PBE0-D3(BJ)//ωB97X-D3(BJ) gives the gas-phase dissociative ionization e⁻ + Hf(NHtBu)(OMe)3 → Hf(NHtBu)(OMe)2⁺ (rearranged) + OCH3 + 2 e⁻ (remark: not checked against measurements) a thermochemical threshold at 0 K of 10.43 eV.
DD-PBE0 on HSE06 geometries gives a Na interstitial neighboring an Al substitutional on Si in quartz (silica) [P3$_2$21, trigonal] (charge +1, spin 1/2, about C1 symmetry, nucleus: Si with 4 O at 1.59 to 1.68 Å, 1.68 Å from the atom with the most spin) (remark: HSE06, which gave the structure, may spread the hole too far; the isotropic part lacks core polarization) an isotropic HFCC of ²⁹Si of 28.4 MHz and an anisotropic ²⁹Si hyperfine constant b (A∥ = a + 2b) of -0.65 MHz.
RPBE//r2SCAN+rVV10 gives the reaction HF(g) → HF(surface, split or whole) on initially clean α-Al$_2$O$_3$(1$\bar{1}$02) surface after adsorption of 8.2 HF molecules per nm² (A = 1.22 nm² per surface cell) (remark: not checked against measurements) an average reaction energy from zero to this coverage of -1.56 eV and a mean energy change of the reaction on going from 6.6 nm⁻² to this coverage of -1.36 eV.
ωB97M-V/C-PCM//B3LYP-D4 predicts that the reaction of H$_3$PO$_4$ with MoO$_2$(OH)–OMoO$_2$OH (model compound for MoO$_3$) that cleaves the Mo–O linkage in aqueous solution (1 further explicit water, etchant at 1 mol/L, an alternative to the lowest path found, a path on which the metal first binds the new group) (remark: this method missed its lab check; the metal has fewer neighbors than in many solids, so may react far more easily than its film; the metal may hold too few waters; ωB97M-V's barriers on metals are below measured ones; forms with a further bridge, which can be much lower, were left out) has an activation free energy at 25 °C (largest rise from the reactants or any earlier minimum) of 69.6 kJ/mol.
PBEsol on HSE06 geometries gives an O vacancy with added H (charge +1; at the SiO2/HfO2 interface nearest the channel's upper face; nearest its centre are H at 0.0 Å, Si at 1.5 Å and O at 2.5 Å) in a stack of La-doped HfO2/SiO2 on Si(001) (remark: atoms' shifts narrowly missed their lab check; one small model of the interface; includes a wider rearrangement of the stack; atoms move off their sites) a defect-induced Si 2p BE shift in the initial-state approximation (one atom, 1.5 Å from the defect center) of -0.04 eV, a defect-induced O 1s XPS binding energy shift in the initial-state approximation for the one atom of the lower-valued of 2 types located 2.5 Å from the center of the defect of 0.48 eV, a change in O 1s binding energy on introducing the defect (initial-state model, single atom, higher in value of 2 kinds of site 2.5 Å from the defect centre) of 0.84 eV, a defect-induced O 1s BE shift in the initial-state approximation (one atom, 2.6 Å from the defect center) of 0.86 eV, a defect-induced O 1s BE shift in the initial-state approximation (one atom, 2.8 Å from the defect center) of 0.50 eV and a defect-induced O 1s BE shift in the initial-state approximation (one atom, 3.0 Å from the defect center) of 0.28 eV.
rev-vdW-DF2 predicts that the formation of AlI$_2$* and I* from AlI$_3$* on the Al/Co-terminated CoAl(110) slab with Cl preadsorbed at an areal density of 6.6 nm⁻² (lateral cell area: 0.91 nm²) (remark: the saddle has no imaginary mode on a rigid slab; the layer rearranges into a higher form than its reference, and a lower one may exist) has an Al–I distance in the transition state, breaking bond of 2.69 Å, a Q$_{ads}$^TS (Bader, net) of 0.49 e and a ΔZPE‡ (forward) of -0.01 eV.
LC-ωPBE-D3(BJ)/SMD//B3LYP-D4 predicts that the aqueous cleavage of the Ta-O bond of TaO(OH)2-OTaO(OH)2 (a cluster model of Ta2O5) by water (1 further explicit water, in pure water, hydrolysis) (remark: this method missed its lab check; in ωB97M-V/SMD it lies below a neighboring minimum, so is no barrier from that side; includes the metal's uptake of water; the metal may hold too few waters; forms with a further bridge, which can be much lower, were left out) has a free energy change from the separate reactants to the Ta-O bond-breaking transition state at 25 °C of 12.7 kJ/mol.
RPBE on rescaled r2SCAN geometries gives a free-standing 0.48 nm diameter [001] nanowire of TiSi [Pnma] (6 atoms per repeat, as Ti3Si3, 300 K, current along the wire) (remark: not checked against measurements; partly reconstructed from the ideal cut; functionals differ widely on its moments; very sensitive to the Fermi level; another spin state competes) a ratio of majority-spin to total ballistic conductance of 51 %.
transition-state theory on PBEsol with r2SCAN+rVV10's prefactor predicts that a single chlorine atom on the (100) face of tungsten (remark: the same calculation in r2SCAN+rVV10 missed its lab check on barriers) has a hop frequency per pathway in the easiest direction at 25 °C of 9.1e+06 s⁻¹, a hop frequency per pathway in the easiest direction at 100 °C of 1.3e+08 s⁻¹, a hop frequency per pathway in the easiest direction at 250 °C of 2.8e+09 s⁻¹ and a hop frequency per pathway in the easiest direction at 400 °C of 1.5e+10 s⁻¹.
HSE06-D3(BJ)//r2SCAN+rVV10 gives the etch step CH2F2(g) → CH2F (on 1 O and 1 Y) + F (on 3 Y) (CH2F2 breaking its C-F bond) on Y$_2$O$_3$(111) (bixbyite, Ia-3, clean surface) (1.94 nm² slab model) (remark: not checked against measurements) a ΔE$_{ads}$ prior to reaction (< 0 when bound) of -0.79 eV and a ΔE$_{rxn}$ from isolated reactants to product of -3.22 eV.
HSE06 gives a S substitutional neighboring a Pt substitutional in diamond cubic silicon [Fd$\bar{3}$m, cubic] (global-minimum configuration found for each charge state) an ε(2+/+) − E$_v$ of 0.29 eV, a rate of change with pressure of E$_T$ − E$_V$ for the (+2/+1) level of -3 meV/GPa and a ∂(E$_{CBM}$ − ε(+2/+1))/∂P of -14 meV/GPa.
LAK on r2SCAN geometries predicts that an O atom (bonded to 4 Zn; 2.65 Å from the defect) at an O vacancy (charge 0; the missing O was bonded to 1 In and 3 Zn; nearest metals Zn at 1.3 Å, Zn at 1.5 Å, Zn at 2.1 Å, In at 2.6 Å and In at 3.4 Å) in amorphous In-Zn oxide (In:Zn = 1:5) (remark: such values missed their lab check; a learned potential made the glass; includes a lasting rearrangement of the glass) has a nuclear quadrupole coupling constant C_Q of ¹⁷O of -2.03 MHz.
PBE0-D3(BJ)//ωB97X-D3(BJ) predicts that the protonolysis reaction SiHI$_2$N(CH$_3$)$_2$(g) + HI(g) → SiI$_3$N(CH$_3$)$_2$(g) + H$_2$(g) (remark: the same calculation in ωB97M-V missed its lab check on activation energies) has a ΔH‡ (298 K, singlet path, vs. separated reactants) of 124.2 kJ/mol.
HSE06 gives a vacant oxygen site near the boundary between (11$\bar{2}$0)-oriented ZnO and its amorphous Al$_2$O$_3$ overlayer (1.7 Å into the amorphous Al2O3 from interface 1, total charge 0, reaction: the O vacancy + H2 → 2 H on its cations) (remark: one path at one site in one model; the products have a lower arrangement; not checked against measurements) a ΔE$_{FS}$ vs. neutral site + H$_2$(g) of -0.04 eV.
transition-state theory on RPBE predicts that a single Au adatom at a close-packed step of fcc Co(100) (remark: the same calculation in r2SCAN+rVV10 missed its lab check on barriers) has an on-terrace surface-diffusion hopping rate per path at 25 °C of 1.8e+06 s⁻¹, an on-terrace surface-diffusion hopping rate per path at 100 °C of 2.7e+07 s⁻¹, an on-terrace surface-diffusion hopping rate per path at 250 °C of 6.1e+08 s⁻¹ and an on-terrace surface-diffusion hopping rate per path at 400 °C of 3.4e+09 s⁻¹.
harmonic transition-state theory on optB88-vdW//rev-vdW-DF2 gives the reaction Hf(NH2)CpCl2* → Hf(NH2)Cl2* + (Cp)* on Hf/N-terminated HfN(100) (remark: the same calculation in rev-vdW-DF2 missed its lab check on barriers; close to its periodic image, so may depend on the cell's size) a log10(k$_1$/s⁻¹), forward step, T = 200 °C of 6.2, a log10(k$_1$/s⁻¹), forward step, T = 300 °C of 7.6, a log10(k$_1$/s⁻¹), forward step, T = 400 °C of 8.6 and a log₁₀(k_−1/s⁻¹), reverse step, per site with θ = 1 for each reacting adsorbate, T = 300 °C of 10.1.